Simulation summary

Compound	System	Method	Remark	¹⁷O A_iso [MHz]	¹⁷O dipolar hyperfine coupling T (A∥ = a_iso + 2T) [MHz]	Quadrupolar coupling constant χ of oxygen-17 [MHz]	Atomic spin population (Voronoi partitioning) [electrons]
ferroelectric orthorhombic HfO2	Ta(Hf) defect, charge -1, spin 1, about C1 symmetry, nucleus: O with 3 Hf at 2.14 to 2.20 Å and 1 Ta at 2.17 Å, 2.17 Å from the atom with the most spin	DD-PBE0 on HSE06 geometries	the electron may be partly the host's own	1.54	1.39	-1.05	0.062